Formula & Symmetry & System & Method & Remark & Result \\
\hline
ordered Mg$_{0.875}$Zn$_{0.125}$O & C2/m & neutral oxygen self-interstitial (O$_{\mathrm{i}}$), 32 atoms/cell & GGA-PBE & - & maximum atomic displacement in the host lattice 0.648 angstrom \\
3R-niobium disulfide & - & substitutional antimony on the niobium site (Sb$_{\mathrm{Nb}}$), x_Sb = 14.3% & GFN1-xTB (tight binding) & doubtful: it relaxed to a cell whose proportions differ from the given one's by over 8% & average DOS within approximately ±0.4 eV of the Fermi level 0.690 states/eV per atom \\